Simulation summary

BeO (beryllium oxide) in P63mc, no. 186, cleavage along the (0001) plane, wurtzite phase, 1.65 Å gap between atomic planes at the cut, one surface ending in Be, the other in O
functional: HSE06 on r²SCAN geometries
remark: not checked against measurements; may depend on the slab's thickness; may be of another magnetic state
relaxed work of separation W_sep in the 1×1 surface cell (both surfaces combined): 9.39 J/m²

gaseous NbOBr3, name: tribromooxoniobium
functional: binary-encounter-Bethe (BEB) theory on G0W0 levels//ωB97X-D3(BJ)
remark: not checked against measurements
⟨σ_ion v⟩ for Maxwellian electrons at kT_e = 2 eV: 4e-16 m³/s
⟨σ_ion v⟩ for Maxwellian electrons at kT_e = 3 eV: 3.8e-15 m³/s
⟨σ_ion v⟩ for Maxwellian electrons at kT_e = 5 eV: 2.6e-14 m³/s
⟨σ_ion v⟩ for Maxwellian electrons at kT_e = 10 eV: 1.3e-13 m³/s

beta-Si3N4 in P63/m, C on Si's site next to Hf on Si's site, net spin 0 μB at charge 0 and 1 μB at charge -1
functional: HSE
remark: such barriers missed their lab check, and real ones can be far lower
classical activation energy for electron capture at charge 0, from the CC diagram: 1.27 eV
Eb (Marcus), electron capture, q = 0: 0.50 eV
classical hole capture barrier at charge -1 from the configuration coordinate diagram: 1.18 eV
activation barrier for capture of a hole at charge -1, Marcus model: 1.82 eV

GaF3(01-12) slab at its fivefold-coordinated site, reaction Ga* + 3 F* + 2 NH3(g) → Ga vacancy + GaF(NH2)2(g) + 2 HF(g) at a top Ga atom (originally bonded to 5 F), surface area of 2.01 nm² per cell
functional: r²SCAN+rVV10
remark: this method missed its lab check on which materials etch
energy change of the overall reaction per etched atom: 5.51 eV

aqueous Ge(OH)3-OSiH3 + HF reaction (Ge–O cleavage, SiGe oxide cluster model), 2 extra explicit H2O, [etchant] = 1 M, associative pathway
functional: LC-ωPBE-D3(BJ)/SMD//B3LYP-D4
remark: this method missed its lab check
Gibbs free energy of the reactant complex relative to the separated reactants at 25 °C: 27.3 kJ mol⁻¹
G(TS1) − G(separated reactants) for Ge–F bond formation with H transfer at 25 °C: 41.1 kJ mol⁻¹
free-energy difference at 25 °C (first intermediate, an adduct, minus separated reactants): 34.4 kJ mol⁻¹
Gibbs energy ΔG of the 2nd intermediate (addition complex) relative to the infinitely separated reactants at 25 °C: 28.4 kJ mol⁻¹
Gibbs energy ΔG of the Ge–O bond-breaking transition state TS3 at 25 °C referenced to infinitely separated reactants: 34.8 kJ mol⁻¹
relative Gibbs energy of the post-reaction complex (25 °C, separated reactants as zero): 28.7 kJ mol⁻¹

metal-insulator-metal stack of monoclinic (010) HfO2 with (001) TiN electrodes, Hf atom (bonded to 6 O at 2.04 to 2.37 Å and 1 N at 2.63 Å; 2.3 Å from the defect's centre; 2.7 Å into the monoclinic HfO2(010) from the electrode's outer plane) at an O vacancy (2.2 Å into the monoclinic HfO2(010) from the electrode's outer plane) in a stack
functional: r²SCAN
remark: one small model of the interface; the stack has a lower, rebuilt form
Bader partial charge q of hafnium (ground state): 2.38 e
occupancy gain of the atom carrying the core hole (states within about ±1 eV of EF): 0.42

α-cristobalite SiO2(101) with a single-silanol density of 4.9 nm⁻², band of the torsion of OH bonded to Si (mixed with the bend of OH bonded to Zr; one mode per cell) at the reacting site before the step Zr-O-H* + Hf(NMe2)4 → Zr-O-Hf(NMe2)3* + HNMe2 (earlier: ZrCl4 binds at O-H and loses Cl as HCl, then H2O replaces the grafted group's Cl with OH, releasing HCl (three times)), in-plane cell area of 1.6 nm²
functional: rev-vdW-DF2
remark: such values missed their lab check in r2SCAN+rVV10
band position (harmonic approximation): 816 cm-1

cation–anion co-doped tetragonal Hf0.5Zr0.5O2 (P42/nmc) with Al on 6.25% of cation sites and H on 3.12% of anion sites, unstressed, disorder represented by a single Hf15Zr15Al2O62H2 quasirandom cell
functional: DFT-LDA
remark: not checked against measurements; the tetragonal cell is distorted, and is tetragonal only on average
min(apc, bpc, cpc): 5.001 Å
intermediate pseudocubic lattice constant: 5.003 Å
longest pseudocubic lattice parameter: 5.116 Å

tetragonal strontium titanate in I4/mcm, no. 140, Mo dopant on a Ti site, charge 0, spin 1, about C4h symmetry, nucleus: Ti with 6 O at 1.93 to 2.00 Å, 3.93 Å from the atom with the most spin, mean of 4 alike
functional: r²SCAN on HSE06 geometries
remark: not checked against measurements; some of the distortion may be the host's own
⁴⁷Ti quadrupolar coupling constant: 4.24 MHz

monoclinic hafnium oxide, vacancy–Nb complex (Vac_O–Nb_Hf), most stable configuration of each charge state
functional: HSE
remark: the supercell may bias an open shell's anisotropy; not checked against measurements
lowest eigenvalue of the elastic dipole tensor in charge state 0 (positive for lattice expansion): -5.7 eV
middle principal value of the elastic dipole tensor Pij at q = 0 (positive = expands the crystal): -3.5 eV
largest eigenvalue of the defect force-dipole tensor at charge 0 (positive when the defect expands the lattice): -2.7 eV

C (carbon) in Fd-3m, no. 227, substitutional Y, charge +2, spin 3/2, about C3v symmetry, nucleus: C with 4 C at 1.52 to 1.55 Å, 2.21 Å from the atom with the most spin, mean of 3 alike
functional: HSE
remark: the ground state is unsure
smallest-magnitude principal value of the ¹³C hyperfine tensor: 7.10 MHz
middle principal component of the carbon-13 HFC tensor (ordered by magnitude): 7.28 MHz
largest-magnitude principal value of the ¹³C hyperfine tensor: 12.0 MHz
core-polarization correction to the ¹³C Fermi-contact hyperfine coupling: -1.24 MHz

Co_Al at the coincidence-site-lattice interface between Al-terminated θ-CuAl2(001) and N-terminated WC-type TaN(0001), on the most loosely packed Al site, 1.08 nm²/solute, 3:15 matched surface cells, rotated 15°, TaN strained by 0.1%/-3.7%
functional: r²SCAN
remark: not checked against measurements; an idealized interface, with no sites tried inside the TaN
segregation energy relative to a substitutional site in bulk CuAl2 (negative = favorable segregation): -0.76 eV

a single Hf adatom on bare TiN(100)
functional: transition-state theory on rev-vdW-DF2 with r²SCAN+rVV10's prefactor
remark: the same calculation in r2SCAN+rVV10 missed its lab check on barriers; the program warned about an electronic state
hopping rate per path in the easiest direction at 25 °C: 2e+09 s⁻¹
hopping rate per path in the easiest direction at 100 °C: 6.9e+09 s⁻¹
hopping rate per path in the easiest direction at 250 °C: 2.9e+10 s⁻¹

Al on Hf's site in a stack of amorphous HfO2 and amorphous SiO2 between TiN(001) electrodes with 1.7 more O per nm², 9.3 Å from the electrode's outer plane at interface 1 (with the amorphous HfO2) and 2.9 Å from the boundary between the oxides, in the amorphous HfO2, at a site bonded to 7 O, 8.6×10¹³ per cm²
functional: r²SCAN
remark: one site in one model
defect-to-electrode electron transfer (Bader charge analysis): -0.49
aluminum Bader charge: 2.59 e
nearest-neighbor distance of the Al atom, to O: 1.780 Å

Ge(100)-(2×1) slab with one OH at the same end of every dimer in a row and one H at the opposite end, surface O atom (bonded to H, and to Si of the adsorbate; donating an H bond to O; 0.2 Å above the adsorbate-free surface's top heavy atom) beside reacted SiHCl3 (split into Cl3HOSi (with OH from the slab, with no bond to the surface) and H (on Ge)), at a coverage of 0.78/nm²
functional: HSE06 ΔSCF on r²SCAN+rVV10 geometries
remark: its lab check passed, but had no case like this; other products may be lower
BE(O 1s) relative to E_vac of the surface prior to adsorption (single-line experimental calibration): 536.93 eV

γ-InSe in space group R3m with P on 6.25% of its Se sites, N(P) = 1.1×10²¹ cm⁻³, bulk layered crystal, periodic neutral dopants, site beside 3 In (lower half of its layer, along z), undoped r2SCAN+rVV10 lattice, site symmetry 3m, no SOC
functional: TASK on r²SCAN+rVV10 geometries
remark: the same calculation in HSE06 missed its lab check; another form is close in energy, and other methods may prefer it
calculated change in Eg with doping (host-like valence edge to host-like conduction edge): -0.160 eV

amorphous indium gallium zinc oxide with an atomic ratio of In:Ga:Zn = 1:4:1, O atom (neighbours Ga at 1.83 Å (which has 4 O), Ga at 1.92 Å (4 O), Ga at 2.15 Å (5 O)), defect-free, melt-quenched sample 2, broadened by 1 eV, energy scale aligned to the experimental peak of ZnO
functional: LAK with a full core hole on r²SCAN geometries
remark: such values missed their lab check; a learned potential made the glass
O K-edge onset energy (σ = 0.25 Mb): 532.41 eV
normalized first moment of the O K-edge XAS spectrum over 528–548 eV: 538.47 eV
oxygen K-edge absorption peak energy (1st of 2 peaks): 536.0 eV
energy of the 2nd of 2 peaks in the O K-edge XANES: 539.8 eV

Ru(CO)5 on Ru(0001)
functional: optB88-vdW//rev-vdW-DF2
remark: the same calculation in rev-vdW-DF2 missed its lab check on binding energies; a ligand is bound by another atom than usual; some starts fell apart, so it may be short-lived
free energy of adsorption with harmonic vibrational contributions at 200 °C and 10 Pa: -2.83 eV
free energy of adsorption with harmonic vibrational contributions at 300 °C and 10 Pa: -2.51 eV
free energy of adsorption with harmonic vibrational contributions at 400 °C and 10 Pa: -2.19 eV

GaSb in F-43m, recoiling Sb atom, bonded to 4 Ga, 144-atom cell at 0 K, kicked about 3° off [111], 68° from pointing at a bonded neighbour, on a line that passes 2.3 Å from the Ga atom 4.5 Å ahead, one trajectory after a recoil of 11.9 eV
functional: r²SCAN molecular dynamics
ΔE_pot at 7.8 fs (relative to the pristine crystal): 0.41 eV
ΔE_pot at 10.44 fs (relative to the pristine crystal): 0.66 eV
ΔE_pot at 15.8 fs (relative to the pristine crystal): 1.21 eV
ΔE_pot at 24.12 fs (relative to the pristine crystal): 1.95 eV
ΔE_pot at 35.7 fs (relative to the pristine crystal): 2.80 eV
ΔE_pot at 51.2 fs (relative to the pristine crystal): 4.53 eV

the reaction CH3CH2I* → C2H5* + I* on Rh(111) precovered with 1.9 (MeCp) per nm², 1.57 nm² cell
functional: RPBE//rev-vdW-DF2
remark: not checked against measurements
reaction energy with each species adsorbed separately: -1.24 eV

MoC (molybdenum monocarbide) in P-6m2, no. 187, vacancy-mediated Hf diffusion, Mo-site substitutional–vacancy pair, vacancy also on the Mo site
functional: optB86b-vdW on r²SCAN geometries
remark: not checked against measurements
solute–vacancy binding energy (positive = attractive): 0.42 eV

CaF2 in Fm-3m, Y on Ca's site next to interstitial H, charge 0, C4v symmetry, local vibrational mode: the highest of 3, mainly a stretch of Y-H
functional: r²SCAN
harmonic wavenumber ν̃: 1075 cm-1
ω_harm (defect H → D): 774 cm-1

wurtzite zinc oxide in P63mc, no. 186, N–Ga complex (N_O–Ga_Zn), charge 0, Cs symmetry, local vibrational mode: the 4th highest of 4, mostly of atoms other than the defect's N, in a phonon gap
functional: r²SCAN
fraction of the mode's kinetic energy on a Ga atom 1.85 Å from the defect's N atom: 0.26
fraction of the mode's kinetic energy on a Zn atom 1.94 Å from the defect's N atom (larger fraction of 2 such atoms): 0.17
lower of the kinetic energy distribution (KED) fractions for the 2 zinc atoms 1.94 Å from the defect's nitrogen: 0.15
fraction of the mode's kinetic energy on a Zn atom 1.95 Å from the defect's N atom: 0.15

Ir(111), with a quarter layer of O in fcc hollows (2×2), band of the bend of OH bonded to two Ir (mixed with the bend of CH bonded to two C and Ru; the higher in wavenumber of 2 such; one mode per cell) at the reacting site after the step RuCp2 → C10H9Ru* + H* (RuCp2 dissociates at a C-H bond of a ring), in-plane cell area of 1.0 nm²
functional: r²SCAN+rVV10
remark: such values missed their lab check in r2SCAN+rVV10; the product may have lower forms
band position (harmonic approximation): 869 cm-1

O vacancy with added S near the interface of monoclinic HfO2(001) on amorphous SiO2, 0.7 Å inside the m-HfO2 layer, measured from interface 1
functional: HSE
remark: one site in one model; the passivant doesn't stay bonded at the defect
net spin magnetic moment in charge state +5: 1 μ_B
d(S–O), shortest bond of the S atom, q = +5: 1.502 Å
intrinsic atomic orbital charge, S atom, q = +5: 1.27 e
largest atomic Hirshfeld spin population, on S, charge state +5: 0.50 μ_B

monolayer CuInP2Se6 in the CuInP2S6 structure, Pup state at a biaxial strain of +1%, relaxed from a polar geometry
functional: r²SCAN+rVV10
remark: not checked against measurements
Ev(Γ) vs. top-surface vacuum level: -5.679 eV
EC(Γ) − E_vac,top: -4.343 eV

amorphous In-Ga-Zn oxide (In:Ga:Zn = 2:3:1), Zn atom (bonded to 4 O; to 5 O without the defect; 2.37 Å from the defect) at an O vacancy (charge 0; the missing O was bonded to 2 In, 1 Ga and 1 Zn; nearest metals In at 1.9 Å, Ga at 2.2 Å, Zn at 2.4 Å, In at 2.8 Å and Ga at 3.5 Å)
functional: r²SCAN
remark: not checked against measurements; a learned potential made the glass; with the core hole its sign may differ
initial-state contribution to the Zn 1s binding energy shift from the average over Zn atoms in the defect-free film: 0.13 eV
Zn 1s binding energy shift in the initial-state approximation, relative to the same atom without the defect: 0.58 eV

HfZrO4 (HZO) in Pc, no. 7, vacancy–Mg complex (Vac_O–Mg_Hf), polar orthorhombic phase, Hf and Zr in alternate (001) planes, charge +1, spin 1/2, on the O site with 2 Hf and 1 Zr at a mean 2.11 Å, about C1 symmetry, nucleus: Zr with 7 O at 2.10 to 2.22 Å, 2.15 Å from the atom with the most spin
functional: PBEsol on HSE06 geometries
remark: this charge is never the stable one; the isotropic part lacks core polarization
Zr-91 spin-dipolar hyperfine constant A_dip (A∥ = A_iso + 2A_dip): 0.41 MHz

Cl loss from SiHCl3* to give SiHCl2* and Cl* on the Si-terminated (10-12) facet of TaSi2 already carrying 15.7 F adatoms per nm², in-plane cell area 1.53 nm²
functional: optB88-vdW//rev-vdW-DF2
remark: the same calculation in rev-vdW-DF2 missed its lab check on clean surfaces' barriers; the layer has a lower arrangement that the search missed; the surface itself rearranges; counts from the reactant's rearranged layer; the top may be too high, as its layer is in a higher form than the reactant's; the search may have missed a lower arrangement of the layer; may include a further rebuilding of the surface; further bonds break past the saddle; it binds differently on the clean surface
transition-state energy relative to that on the clean surface, both referenced to the gas phase: 2.04 eV

initially bare GaAs(110), after adsorbing 8.9 F per nm², removal of one surface atom as GaF2(g), 1.35 nm² cell
functional: HSE06//r²SCAN+rVV10
remark: not checked against measurements; a rebuilt layer, which a real surface needn't reach; an upper bound
energy required for removal at the least strongly held site found, any ligands being taken from the surface: 3.51 eV

zinc-blende gallium phosphide in F-43m, no. 216, vacancy–Te complex (Vac_P–Te_P), charge 0, atom: Ga with 2 P at 2.40 Å, 1 Ga at 2.61 Å and 1 Te at 2.99 Å, 1.9 Å from the defect
functional: HSE06 ΔSCF on r²SCAN geometries
remark: such values missed their lab check, which had only other elements; one k-point can split like atoms by about 0.3 eV
Ga 2p binding energy shift with respect to the pristine bulk: 0.03 eV

free-standing (010) slab of polar orthorhombic (Pca21) ZrO2 with 6 cation layers, polar axis [001], bare (2×1) slab, 2 Gd on Zr sites and 1 oxygen vacancy per 54 Å², dopants in the 2nd cation layer
functional: r²SCAN+rVV10
remark: this method missed its lab check; the doped film is only metastable; the doped film is only metastable with the dopants in the middle; includes a rearrangement of a face with the dopants in the middle
energy of segregation from the middle of the film (negative if exothermic): 0.222 eV per Gd